Zr₂Ru₆B [Fm3̄m] / r2SCAN / net magnetization 0.00 μB/atom